{"formula": "ordered GaSe₀.₇₅S₀.₂₅", "sg": "P3m1, No. 156", "case": "substitutional Sb on the Se site (Sb_Se) (site 2 of 3), substituted fraction x = 1/12", "xc": "PBE+D3", "calculated largest eigenvalue gap in the neighborhood of the Fermi level [eV]": 0.522, "calculated HOMO-LUMO energy gap ΔEHL [eV]": 0.000}
{"formula": "ordered InSb₀.₇₅As₀.₂₅", "sg": "P-43m, No. 215", "case": "neutral Cu at an interstitial site (Cuᵢ), supercell size: 32 atoms", "xc": "GGA-PBEsol", "maximum change in position of a host atom [Å]": 0.060}
{"formula": "SnW3O8", "sg": "Immm", "xc": "DFT-LDA", "remark": "doubtful: it includes the strain energy of another functional's geometry", "enthalpy of mixing ΔH_mix from the P42/mnm end members SnO₂ and WO₂ [meV atom⁻¹]": 105.1}
{"formula": "MgZn3O4", "sg": "Pm-3m", "xc": "r²SCAN", "E_f [eV/atom]": -1.89}
{"formula": "ZrSSe", "sg": "P-3m1", "case": "sheet, 1 layer", "xc": "DFT-LDA", "cleavage energy Ecl [J/m^2]": 0.22}
{"formula": "Cr₃MoO₈", "sg": "Pm, No. 6", "case": "substitutional N on the O site (N_O) (site 1 of 8), 12.5% N doping", "xc": "r²SCAN", "mean density of states in a window of roughly ±0.4 eV centred on EF [states/eV per atom]": 0.234, "spin polarisation of the electronic states near the Fermi level [%]": 83.58, "net spin magnetic moment per cell [Bohr magnetons]": 6.999, "largest single-site spin moment (m_max) [Bohr magnetons]": 2.141}
{"formula": "PdPtTe₄ (0 1 0) surface", "sg": "P2₁/c, No. 14", "case": "6.8 Å thick layer", "xc": "r²SCAN", "remark": "doubtful: this method may have relaxed the cell to another structure than the given one", "E_vac − E_CBM [eV]": 4.76}
{"formula": "Al₃As₂P", "sg": "Imm2, No. 44", "case": "neutral Al vacancy (V_Al) (next to 3 As and 1 P), supercell size: 30 atoms", "xc": "GGA-PBE", "remark": "doubtful: the moment doesn't fit the electron count, so bands are partly filled on this k-mesh", "calculated largest eigenvalue gap in the neighborhood of the Fermi level [eV]": 1.144, "calculated HOMO-LUMO energy gap ΔEHL [eV]": 0.000}
{"formula": "InS", "sg": "P6₃/mmc, No. 194", "case": "isolated sheet, 3 layers thick", "xc": "r2SCAN+D3(BJ)", "E_vac − E_CBM [eV]": 4.66}
{"formula": "C₂TaZr", "sg": "R-3m, No. 166", "case": "neutral Ta vacancy (V_Ta), supercell size: 28 atoms", "xc": "GGA-PBEsol", "mean density of states in a window of roughly ±0.4 eV centred on EF [states/eV per atom]": 0.262}
{"formula": "CoMoTa₂ (1 1 0) surface", "sg": "Fm-3m, No. 225", "case": "4.4 Å thick layer", "xc": "GGA-PBEsol", "work function Φ [eV]": 4.46}
{"formula": "O₃Sc₂", "sg": "C2/m, No. 12", "xc": "MACE-MPA-0 (machine-learned potential)", "E_f [eV/atom]": -3.63, "experimental value": "O3Sc2 (Ia-3): formation enthalpy = -1908.7 kJ/mol, or -3.9565 eV/atom (298 K)"}
{"formula": "ZrSnS4", "sg": "P2/m", "case": "sheet, 1 layer", "xc": "HSE", "calculated Eg^dir [eV]": 1.808}
{"formula": "BiIn₃O₆", "sg": "R3, No. 146", "case": "substitutional Mo on the In site (Mo_In) (site 1 of 3), substituted fraction x = 1/9", "xc": "GGA-PBEsol", "a [Å]": 5.651, "c lattice constant [Å]": 14.60, "average bond length at the dopant site (6 nearest neighbors) [Å]": 2.093, "change in average atomic volume [%]": -1.004}
{"formula": "antifluorite Na₂Te (1 1 1) surface", "case": "4.1 Å thick layer", "xc": "PBE0@PBE", "E_vac − E_VBM [eV]": 5.06}
{"formula": "AsBiGa₂", "sg": "P3m1, No. 156", "xc": "DFT-LDA", "volume [Å3/atom]": 26.8}
{"formula": "CaF2", "case": "(010) film, about 8 Å thick, with Br for the outermost F", "xc": "DFT-LDA", "E_vac − E_VBM [eV]": 6.15}
{"formula": "Cu2Te4BrCl", "case": "sheet", "xc": "GGA-PBE", "remark": "doubtful", "a [Å]": 5.262}
{"formula": "HfPtS₂Se₂", "sg": "Pm, No. 6", "xc": "DFT-LDA", "remark": "doubtful: it includes the strain energy of another functional's geometry", "E_f [eV/atom]": -0.91}
{"formula": "MoN₂Nb", "sg": "Pmm2, No. 25", "case": "substitutional Ta on the Nb site (Ta_Nb), substituted fraction x = 1/8", "xc": "PW91", "mean density of states in a window of roughly ±0.4 eV centred on EF [states/eV per atom]": 0.395}
{"formula": "PtZnZr₄", "case": "(100)-oriented film, thickness ≈ 11 Å, indexed as {001} in the underlying tetragonal cell, Hf substituted for the outermost Zr", "xc": "WC", "mean density of states in a window of roughly ±0.2 eV centred on EF [states/eV per atom]": 1.194}
{"formula": "ClINiO₈", "sg": "R3, No. 146", "case": "isolated sheet, 2 layers thick", "xc": "rVV10", "largest single-site spin moment (m_max) [Bohr magnetons]": 1.525}
{"formula": "AsBiO₆Rb₂", "sg": "Fm-3m, No. 225", "xc": "DFT-LDA", "bulk modulus B [GPa]": 74}
{"formula": "AlAsFe₆N₂ (1 0 0) surface", "sg": "I-42m, No. 121", "case": "7.8 Å thick layer", "xc": "GGA-PBE", "mean NN distance [Å]": 1.959, "film thickness t from the outermost nuclear positions [Å]": 6.823, "separation of the closest pair of atoms [Å]": 1.784}